crystal; case; functional; remark; electric quadrupole coupling constant C_Q of the O-17 nucleus [MHz]; asymmetry parameter of the nuclear quadrupole interaction
amorphous In-Zn oxide (In:Zn = 1:2); "O atom (bonded to 1 In and 3 Zn; 2.72 Å from the defect) at an O vacancy holding one H (charge +1; as H on metal; the missing O was bonded to 1 In and 3 Zn; nearest metals Zn at 1.7 Å, In at 1.9 Å, Zn at 2.2 Å, Zn at 2.7 Å and In at 3.3 Å)"; r²SCAN; "such values missed their lab check; a learned potential made the glass"; -3.57; 0.85